First-principles data

Calculations on the (321) surface of Mg5Cd2Ga (I4/mcm) with r²SCAN yield an electron work function of 3.78 eV. With r²SCAN, we obtain for tetragonal KScSi (P4/nmm) a shear modulus μ of 17 GPa and an elastic modulus of 42 GPa. Calculations on monoclinic ordered CdSb0.5As0.5 (P2_1/c) with HSE yield a calculated smallest direct band-gap energy Eg,dir of 0.76 eV. With r²SCAN+rVV10, we obtain for the (001) surface of LiIn3As2Se2 (P-4m2) a specific surface energy of 0.47 J m-2. With r²SCAN, we obtain for Cs4HgGa12Sb6P4 (I-43m) a cell volume per atom of 25.6 A^3/atom. Calculations on orthorhombic MgTa3O8 (Immm) with r²SCAN (remark: the magnetic order is undecided) yield a net spin moment of 0.08 μB per atom. Calculations on tetragonal Sr2MgH4F2 (I4/mmm) with r²SCAN, without spin-orbit coupling, over all directions yield a conduction-band effective mass of 0.51 m0. With isotropic Eliashberg theory in r²SCAN, we obtain for Ac2PbSe (P4/mmm) a r2SCAN superconducting transition temperature from isotropic Eliashberg theory of 0.0 K. With an independent-particle absorption spectrum (r²SCAN, shifted to HSE06's gap), we obtain for YZr9O20 (P1) (remark: by direct transitions alone, 0.04 eV above the indirect gap) an E(α = 1 μm⁻¹) of 2.23 eV. With r²SCAN, we obtain for the (11-26) surface of Pb4Zr3TiO12 (R3m) (remark: perhaps lowered by a distortion) a specific surface energy of 1.03 J m-2. Calculations on hexagonal zirconium difluoride (P6_3/mmc) with HSE06+D3 yield a calculated smallest direct band-gap energy Eg,dir of 3.01 eV, a calculated density of 5.37 g/cm3 and a formation energy with respect to competing phases of 286 meV per atom. With r²SCAN+rVV10, we obtain for ScOBr (Pnma) a bulk modulus K of 30 GPa. Calculations on Nb2O3F3 (I213) with r²SCAN+rVV10 yield a maximum local magnetic moment of 0.25 Bohr magnetons, a saturation magnetization of 0.09 T, a magnitude of the spin polarisation of the Fermi-level density of states of 90 % and a ferromagnetic stabilization energy relative to the lowest competing magnetic order of 15 meV per magnetic atom. Calculations on the (100) surface of NaLiCa4Sb2O2 (P4/mmm) with r²SCAN+rVV10 yield a specific surface energy of 0.99 J m-2. With r²SCAN, we obtain for orthorhombic NbPtGe (Pnma) an electron-phonon-coupling-weighted log-average phonon energy of 8.4 meV, a λL (clean limit, r2SCAN) of 103 nm, a ξ0 (clean limit, r2SCAN) of 27 nm, a superconducting gap variation over the Fermi surface (r2SCAN) of 44 % and a twice the first moment of the Eliashberg function α²F(ω) in r2SCAN of 152 meV². Calculations on monoclinic KInBr2 (P2_1/m) (gap: HSE06, wavelength: 589, thickness: 500) with r²SCAN+rVV10 with independent particles and HSE06's gap, at long wavelengths yield a n(0) (IPA) of 2.18 and a Δn(ω→0) in the IPA of 1.017. With r²SCAN+rVV10, we obtain for KHg2NbMo2Te2Se4 (Cmcm) a calculated density of 7.39 g/cm3, a formation energy with respect to competing phases of 29 meV per atom and a crystal binding energy relative to isolated atoms of 3.74 eV/atom. With Boltzmann equation in PET-MAD, on a structure that the potential relaxed and DFT didn't, we obtain for monoclinic Cs2AgIn3Te6 (C2/c) (temperature: 300) a directionally averaged lattice contribution to the thermal conductivity at 300 K (MLFF + BTE) of 0.27 W m⁻¹ K⁻¹, a largest principal value of the lattice thermal conductivity tensor at 300 K (machine learning interatomic potential, phonon BTE) of 0.31 W m⁻¹ K⁻¹, a lowest principal lattice thermal conductivity (LTC) at 300 K from a phonon BTE calculation with a machine learning potential (MLP) of 0.20 W m⁻¹ K⁻¹, a κL,max/κL,min at 300 K (MLIP, BTE) of 1.56, an isotropic average of κl at 300 K in the absence of isotopic disorder (MLFF-based Boltzmann transport calculation) of 0.27 W m⁻¹ K⁻¹ and an average phonon broadening relative to mode frequency at 300 K from the BTE with a machine-learning force field of 5.76 %. Calculations on trigonal MgH2Te2 (P-3m1) with r²SCAN+rVV10 yield a cell volume per atom of 23.3 A^3/atom. With r²SCAN, we obtain for CuZnFe2S4 (I-42m) a shear modulus μ of 27 GPa and an elastic modulus of 72 GPa. Calculations on tetragonal AgCuO2 (I4_1/a) (temperature: 300) with Boltzmann equation in r²SCAN+U yield an average lattice thermal conductivity at 300 K from the Boltzmann transport equation with r2SCAN+U of 4.13 W m⁻¹ K⁻¹, a r2SCAN+U BTE phonon thermal conductivity κph in the direction of poorest heat conduction at 300 K of 3.91 W m⁻¹ K⁻¹, a lattice thermal conductivity anisotropy κ_max/κ_min at 300 K (r2SCAN+U, BTE) of 1.17, a mean relative phonon linewidth at 300 K (BTE, r2SCAN+U) of 1.55 % and an off-diagonal share of the phonon thermal conductivity at 300 K in an r2SCAN+U BTE calculation of 8.00 %. Calculations on GaAl2C (P3m1) with r²SCAN yield an rms Fermi velocity of 10.79 10⁵ m/s, a plasma frequency along the a axis of 6.34 eV, a b-axis plasma frequency of 6.34 eV and an ωp,c of 2.85 eV. With r²SCAN, we obtain for orthorhombic Ni2FeS3 (Pmmn) a calculated density of 4.26 g/cm3, a formation energy with respect to competing phases of 70 meV per atom, a crystal binding energy relative to isolated atoms of 4.24 eV/atom and a density of states at the Fermi energy of 0.59 per eV per atom. With anisotropic Eliashberg theory in r²SCAN, we obtain for rhombohedral TiV4C5 (R-3m) (spin-orbit: if heavy) an anisotropic Migdal–Eliashberg critical temperature Tc (r²SCAN, SOC-corrected where applicable) of 10.4 K.